Simulation summary

Compound, Case, Functional, Remark, Result
substitutional Zn at the Ni site 0.5 Å below the Ni/Si-terminated NiSi(111) surface, indexed with b < a < c, rev-vdW-DF2, this method missed its lab check on pure metals, "substitution energy (Zn taken from solid Zn, Ni returned to ferromagnetic solid Ni) 0.68 eV; segregation energy (from the like site 4.0 Å deep, negative if this site is favored) -1.33 eV"
F in place of one Ru atom 4.3 Å below the Al-terminated RuAl(100) surface, F relaxes off the site, BEEF-vdW on rescaled rev-vdW-DF2 geometries, the same calculation in rev-vdW-DF2 missed its lab check on pure metals, "substitution energy (F taken from gaseous HF minus ½ H2, Ru returned to solid Ru) 2.33 eV"
single C-for-Si substitution 0.5 Å deep in the Si/Ti-terminated C54-TiSi₂(131) slab, lattice parameters a < b < c, RPBE on rescaled rev-vdW-DF2 geometries, the same calculation in rev-vdW-DF2 missed its lab check on pure metals; a host atom moved far off its site, "substitution energy (C taken from gaseous CH4 minus 2 H2, Si returned to solid Si) 3.10 eV; segregation energy (from the like site 4.6 Å deep, negative if this site is favored) -1.31 eV"
B in place of one N atom 2.1 Å below the TiN(100) surface, -, rev-vdW-DF2, this method missed its lab check on pure metals, "substitution energy (B taken from gaseous BH3 minus 3/2 H2, N returned to gaseous NH3 minus 3/2 H2) 0.63 eV; segregation energy (from the like site 4.3 Å deep, negative if this site is favored) -0.14 eV"
(111) face of aluminum with one zinc atom incorporated substitutionally in its first atomic layer, -, RPBE on rescaled rev-vdW-DF2 geometries, the same calculation in rev-vdW-DF2 missed its lab check on pure metals, "substitution energy (Zn taken from solid Zn, Al returned to solid Al) -0.03 eV; segregation energy (from the like site 4.7 Å deep, negative if this site is favored) -0.15 eV"
Na on W's site in amorphous W4N, mean over sites, RPBE on r²SCAN geometries, not checked against measurements; a learned potential made the glass, substitution energy (against bulk Na and bulk W) 2.98 eV
CoAl(110) slab with one W atom substituted at the Co site 2.1 Å below its Al/Co-terminated surface, -, RPBE on rescaled rev-vdW-DF2 geometries, the same calculation in rev-vdW-DF2 missed its lab check on pure metals, "substitution energy (W taken from solid W, Co returned to ferromagnetic solid Co) 1.97 eV; segregation energy (from the like site 4.1 Å deep, negative if this site is favored) -0.89 eV"
P in place of one Mo atom 2.3 Å below the Mo/Si-terminated tetragonal MoSi2(110) surface, P relaxes off the site, rev-vdW-DF2, "this method missed its lab check on pure metals; metastable, as a structure with a displaced host atom lies lower", "substitution energy (P taken from gaseous PH3 minus 3/2 H2, Mo returned to solid Mo) 3.08 eV; segregation energy (from the like site 4.6 Å deep, negative if this site is favored) -1.07 eV"
W-doped stepped Mo(321) (one substitutional dopant in the top plane), -, RPBE on rescaled rev-vdW-DF2 geometries, the same calculation in rev-vdW-DF2 missed its lab check on pure metals, "substitution energy (W taken from solid W, Mo returned to solid Mo) 0.34 eV; segregation energy (from the like site 4.0 Å deep, negative if this site is favored) 0.33 eV"
substitutional As at the Al site 4.9 Å below the Al/Sc-terminated Al₃Sc(111) surface, -, RPBE on rescaled rev-vdW-DF2 geometries, the same calculation in rev-vdW-DF2 missed its lab check on pure metals, "substitution energy (As taken from gaseous AsH3 minus 3/2 H2, Al returned to solid Al) -0.33 eV"
(110) face of tungsten with one aluminum atom incorporated substitutionally in its first atomic layer, -, rev-vdW-DF2, this method missed its lab check on pure metals, "substitution energy (Al taken from solid Al, W returned to solid W) -1.06 eV; segregation energy (from the like site 4.4 Å deep, negative if this site is favored) -1.14 eV"
Ti in place of one Cu atom 5.4 Å below the Cu(100) surface, -, r²SCAN+rVV10 on rescaled rev-vdW-DF2 geometries, the same calculation in rev-vdW-DF2 missed its lab check on pure metals, "substitution energy (Ti taken from solid Ti, Cu returned to solid Cu) 0.17 eV"
Al_Ti antisite 4.0 Å below the Al-terminated Al₃Ti(110) surface, -, RPBE on rescaled rev-vdW-DF2 geometries, the same calculation in rev-vdW-DF2 missed its lab check on pure metals, "substitution energy (Al taken from solid Al, Ti returned to solid Ti) 1.63 eV"
I in place of one Ni atom 3.8 Å below the Si-terminated NiSi2(111) surface, I relaxes off the site, r²SCAN+rVV10 on rescaled rev-vdW-DF2 geometries, "the same calculation in rev-vdW-DF2 missed its lab check on pure metals; a host atom moved far off its site; metastable, as a structure with a displaced host atom lies lower", "substitution energy (I taken from gaseous HI minus ½ H2, Ni returned to ferromagnetic solid Ni) 7.37 eV"
Ru(0001) with one Ru atom 2.1 Å below the surface replaced by Zn, -, RPBE on rescaled rev-vdW-DF2 geometries, the same calculation in rev-vdW-DF2 missed its lab check on pure metals, "substitution energy (Zn taken from solid Zn, Ru returned to solid Ru) 0.45 eV; segregation energy (from the like site 4.2 Å deep, negative if this site is favored) 0.01 eV"
I in place of one Al atom 2.7 Å below the Al-terminated γ-TiAl(110) surface, indices of the four-atom cell, r²SCAN+rVV10 on rescaled rev-vdW-DF2 geometries, the same calculation in rev-vdW-DF2 missed its lab check on pure metals; the slab may have a lower magnetic state, "substitution energy (I taken from gaseous HI minus ½ H2, Al returned to solid Al) 2.54 eV; segregation energy (from the like site 5.5 Å deep, negative if this site is favored) 0.07 eV"
one germanium atom incorporated on the tantalum sublattice of TaSi₂ at 1.2 Å below the silicon-terminated (101̄2) face, Ge displaced from the lattice site after relaxation, RPBE on rescaled rev-vdW-DF2 geometries, the same calculation in rev-vdW-DF2 missed its lab check on pure metals, "substitution energy (Ge taken from solid Ge, Ta returned to solid Ta) 2.01 eV; segregation energy (from the like site 4.2 Å deep, negative if this site is favored) -2.29 eV"
amorphous Ta₅₀Si₂₀N₃₀ with one Ta atom replaced by Ir, "sample mean, one value per site", r²SCAN, not checked against measurements; a learned potential made the glass, substitution energy (against bulk Ir and bulk Ta) 1.03 eV
single Sb-for-W substitution 3.1 Å under the terminating Si plane of tetragonal WSi₂(112), -, rev-vdW-DF2, "this method missed its lab check on pure metals; metastable, as a structure with a displaced host atom lies over 1 eV lower", "substitution energy (Sb taken from gaseous SbH3 minus 3/2 H2, W returned to solid W) 2.54 eV; segregation energy (from the like site 5.1 Å deep, negative if this site is favored) -1.03 eV"
NiAl(110) slab with one Mg atom substituted at the Ni site 4.2 Å below its Al/Ni-terminated surface, -, RPBE on rescaled rev-vdW-DF2 geometries, the same calculation in rev-vdW-DF2 missed its lab check on pure metals, "substitution energy (Mg taken from solid Mg, Ni returned to ferromagnetic solid Ni) 2.03 eV"
Ti in place of one Rh atom 0.5 Å below the Si-terminated MnP-type RhSi(011) surface, axes b < a < c, RPBE on rescaled rev-vdW-DF2 geometries, the same calculation in rev-vdW-DF2 missed its lab check on pure metals, "substitution energy (Ti taken from solid Ti, Rh returned to solid Rh) 1.11 eV; segregation energy (from the like site 3.3 Å deep, negative if this site is favored) 0.25 eV"
Hf in place of one Cu atom 3.5 Å below the Al-terminated θ-CuAl2(001) surface, -, rev-vdW-DF2, "this method missed its lab check on pure metals; a host atom moved far off its site; metastable, as a structure with a displaced host atom lies lower", "substitution energy (Hf taken from solid Hf, Cu returned to solid Cu) 1.64 eV"
substitutional F at the Si site 5.0 Å below the Si/Ti-terminated TiSi(210) surface, "axes b < c < a, F relaxes off the site", rev-vdW-DF2, this method missed its lab check on pure metals, "substitution energy (F taken from gaseous HF minus ½ H2, Si returned to solid Si) 1.41 eV"
C in place of one Si atom 4.5 Å below the Si-terminated CoSi2(111) surface, -, RPBE on rescaled rev-vdW-DF2 geometries, "the same calculation in rev-vdW-DF2 missed its lab check on pure metals; the thin clean slab is slightly more stable with its upper planes slid; a whole plane shifted sideways, so it may depend on the slab's size; in this small cell a structure with slid planes lies lower", "substitution energy (C taken from gaseous CH4 minus 2 H2, Si returned to solid Si) 4.29 eV"
"In_Si in NbSi₂(101̄2) (Si termination, depth 1.9 Å)", -, BEEF-vdW on rescaled rev-vdW-DF2 geometries, the same calculation in rev-vdW-DF2 missed its lab check on pure metals; not fully relaxed, "substitution energy (In taken from gaseous InH3 minus 3/2 H2, Si returned to solid Si) 0.26 eV; segregation energy (from the like site 4.1 Å deep, negative if this site is favored) 0.20 eV"
Ge in place of one Co atom 0.9 Å below the Co/Si-terminated CoSi(100) surface, Ge relaxes off the site, BEEF-vdW on rescaled rev-vdW-DF2 geometries, the same calculation in rev-vdW-DF2 missed its lab check on pure metals; the clean slab may be magnetic, "substitution energy (Ge taken from solid Ge, Co returned to ferromagnetic solid Co) 0.77 eV"
Ti in place of one Ni atom in the top plane of the ferromagnetic Ni(111) surface, -, rev-vdW-DF2, this method missed its lab check on pure metals, "substitution energy (Ti taken from solid Ti, Ni returned to ferromagnetic solid Ni) -1.48 eV; segregation energy (from the like site 4.0 Å deep, negative if this site is favored) 0.08 eV"
one nickel atom incorporated on the iridium sublattice of IrSi at 0.6 Å below the silicon-terminated (011) face, indexed with b < a < c, r²SCAN+rVV10 on rescaled rev-vdW-DF2 geometries, the same calculation in rev-vdW-DF2 missed its lab check on pure metals, "substitution energy (Ni taken from ferromagnetic solid Ni, Ir returned to solid Ir) 0.11 eV; segregation energy (from the like site 3.5 Å deep, negative if this site is favored) -0.01 eV"
(110) face of niobium with one sulfur atom incorporated substitutionally in its first atomic layer, S displaced from the lattice site after relaxation, BEEF-vdW on rescaled rev-vdW-DF2 geometries, the same calculation in rev-vdW-DF2 missed its lab check on pure metals, "substitution energy (S taken from gaseous H2S minus H2, Nb returned to solid Nb) -1.87 eV; segregation energy (from the like site 4.6 Å deep, negative if this site is favored) -1.61 eV"
Mo on W's site in amorphous Ni55W45, mean over sites, RPBE on r²SCAN geometries, not checked against measurements; a learned potential made the glass; only 1 site gave a value, substitution energy (against bulk Mo and bulk W) -0.09 eV
(111) face of iridium with one iodine atom incorporated substitutionally in its first atomic layer, I displaced from the lattice site after relaxation, r²SCAN+rVV10 on rescaled rev-vdW-DF2 geometries, "the same calculation in rev-vdW-DF2 missed its lab check on pure metals; metastable, as the impurity lies lower away from the site", "substitution energy (I taken from gaseous HI minus ½ H2, Ir returned to solid Ir) -0.44 eV; segregation energy (from the like site 4.4 Å deep, negative if this site is favored) -5.22 eV"
(0001) face of titanium with one arsenic atom incorporated substitutionally in its first atomic layer, -, r²SCAN+rVV10 on rescaled rev-vdW-DF2 geometries, "the same calculation in rev-vdW-DF2 missed its lab check on pure metals; magnetic, but relaxed without spin", "substitution energy (As taken from gaseous AsH3 minus 3/2 H2, Ti returned to solid Ti) -3.86 eV; segregation energy (from the like site 4.5 Å deep, negative if this site is favored) -1.21 eV"